First-principles data

| formula | symmetry | theory | result |
|---|---|---|---|
| GaAl3P3Sb | R3m | GFN1-xTB (tight binding) | Hill shear modulus 30.19 GPa; modulus of elasticity (Hill average) 79.33 GPa; C$_{11}$ 117.1 GPa; C$_{12}$ 51.92 GPa; C$_{13}$ 44.48 GPa; C$_{33}$ 123.2 GPa |
| CaCdAs | C2/m | PBEsol | Hill shear modulus 24.87 GPa; modulus of elasticity (Hill average) 64.06 GPa; polycrystalline Poisson's ratio ν (Hill average) 0.288; polycrystalline P-wave velocity 4.063 km s⁻¹; transverse acoustic velocity v$_{T}$ in polycrystalline form 2.218 km s⁻¹ |